DFT results

Hf4ZrS10 (space group C2/m) (+3% shear strain between [010] and [001]) was studied in HSE06+D3(BJ), where its calculated minimum direct band gap equals 1.793 eV.
Within HSE06, ordered Mg0.2Hg0.8S (space group P3m1) (P3m1 order with 20% unlike pairs) is found to have a calculated minimum direct band gap of 0.762 eV.